Simulation summary

compound & space group & system & theory & remark & result \\
\hline
Mg2ScZn & F-43m & - & r²SCAN & - & DOS within ~0.4 eV of EF 0.399 states/eV per atom \\
Pd2Si & P4/nmm & - & TASK & - & DOS within ~0.4 eV of EF 0.150 states/eV per atom \\
α-Ti & - & - & r2SCAN-L & doubtful: the average over energy may be far from the value at the Fermi level itself, and can even change the other way & DOS within ~0.4 eV of EF 1.203 states/eV per atom \\
Ta2W2Ir & I4/mmm & - & HSE & - & DOS within ~0.4 eV of EF 0.578 states/eV per atom \\
CoNiCu2 & P-6m2 & - & r2SCAN+rVV10 & - & DOS within ~0.4 eV of EF 0.760 states/eV per atom; spin polarisation of the electronic states near the Fermi level -50.30 %; largest on-site spin moment 1.938 μB \\
RhPO5 & C2/c & neutral O vacancy (site 2 of 3), 28-atom cell & GGA-PBEsol & - & DOS within ~0.4 eV of EF 0.392 states/eV per atom; net spin magnetization integrated over the cell 0.000 μB; largest on-site spin moment 0.000 μB \\
YSc4 & C2/m & - & HSE & - & DOS within ~0.4 eV of EF 1.435 states/eV per atom \\
VPd12Ag3 & P4/mmm & neutral vacancy on the Ag sublattice (v_Ag) (site 2 of 2), 32-atom cell & WC & - & DOS within ~0.4 eV of EF 1.046 states/eV per atom \\
Ti4Zn2Al3Ga3 & Cm & - & GGA-PBEsol & - & DOS within ~0.4 eV of EF 0.471 states/eV per atom; formation energy referenced to the Cmmm phases of Ti2ZnAl3 and Ti2ZnGa3 -4.905 meV/atom \\
Ti2CAs & R-3m & - & r²SCAN & - & DOS within ~0.4 eV of EF 0.541 states/eV per atom \\
YScGe2 & Pmc21 & neutral Ge vacancy (next to 2 Ge, 3 Sc and 4 Y), 32-atom cell & HSE & - & DOS within ~0.4 eV of EF 0.441 states/eV per atom \\
Mg2Ir5GaB2 & P4/mbm & Zn substituting for Ga, 1 in 4 & rev-vdW-DF2 & - & DOS within ~0.4 eV of EF 0.323 states/eV per atom \\
Sc2SiS & Cmcm & - & HSE & - & DOS within ~0.4 eV of EF 0.389 states/eV per atom \\
TiNb3Co4Cu2 & Amm2 & - & GGA-PBEsol & - & DOS within ~0.4 eV of EF 0.875 states/eV per atom; maximum phonon frequency at Γ (simulation cell) 309.6 cm^-1 \\
TaW2Mo2 & R-3m & substitutional Ti impurity at the W site (Ti_W), 1 in 14 & r2SCAN+D3(BJ)-ATM & - & DOS within ~0.4 eV of EF 0.428 states/eV per atom \\
TiO & P-62m & substitutional Pb impurity at the Ti site (Pb_Ti) (3-fold site), 1 in 18 & HSE03 & - & DOS within ~0.4 eV of EF 0.152 states/eV per atom \\